Calculated properties

[HISS] orthorhombic Sc2Co2Si (space group Immm): calculated VBM–CBM gap = 0.00 eV
[HSE06] Ca2Ir2Ni (space group Immm): calculated VBM–CBM gap = 0.00 eV
[HSE06] orthorhombic Cu2SiO3 (space group Cmc21): calculated VBM–CBM gap = 2.92 eV
[HSE12s] tetragonal Hf4MoPd3 (space group P4/mmm), (110) facet, 6.9 Å slab: calculated VBM–CBM gap = 0.00 eV
[HSE06] orthorhombic ordered Sc0.6In0.2Ga0.2N (space group Imm2), (010) facet, 4.5 Å slab: calculated VBM–CBM gap = 2.27 eV
[HISS] rhombohedral Pt3Te8 (space group R-3), (0001) facet, 10.8 Å slab: calculated VBM–CBM gap = 0.00 eV
[HSE06] rhombohedral Ni3AuBi8 (space group R-3), (0001) facet, 7.5 Å slab: calculated VBM–CBM gap = 0.00 eV
[HSE12s] hexagonal Au3Ag2In (space group P-6m2), (11-20) facet, 5.9 Å slab: calculated VBM–CBM gap = 0.00 eV
[WC] orthorhombic Ba3Ga2Ge2 (space group Immm), (010) facet, 12.4 Å slab: calculated VBM–CBM gap = 0.00 eV
[LAK] orthorhombic Mg3PdAl (space group Pmmn): calculated VBM–CBM gap = 0.00 eV
[SG4] monoclinic TiNb4 (space group C2/m), (100) facet, 13.4 Å slab: calculated VBM–CBM gap = 0.00 eV
[MVS] tetragonal KCl2F (space group P4/mmm): calculated VBM–CBM gap = 2.96 eV
[HSE06] monoclinic HfZr2MoC4 (space group C2/m): calculated VBM–CBM gap = 0.00 eV
[HSE06] rhombohedral ordered Mg0.25Hg0.75S0.75Se0.25 (space group R3m), (11-20) facet, 10.4 Å slab: calculated VBM–CBM gap = 1.62 eV
[r²SCAN+rVV10] trigonal MoRuIrO6 (space group P3m1): calculated VBM–CBM gap = 0.00 eV
[r²SCAN+SOC] LaRuIn4 (space group Pmma): calculated VBM–CBM gap = 0.00 eV